Calculated properties

Crystal  System  Functional  Remark  Binding energy offset of the ruthenium 3d5/2 photoemission peak from the substrate's own peak [eV]
bare RuAl(110)  surface Ru atom (bonded to 6 Al and 4 Ru, and to 3 C and Ru of the adsorbate; 0.4 Å above the adsorbate-free surface's top heavy atom) beside intact adsorbed Ru(EtCp)2, coverage 1.00 per nm²  PBEsol ΔSCF on r2SCAN+rVV10 geometries  its lab check passed, but had no case like this; partly dissociated, with a bond stretched by over 18%; at best metastable, as a reacted form is lower  0.76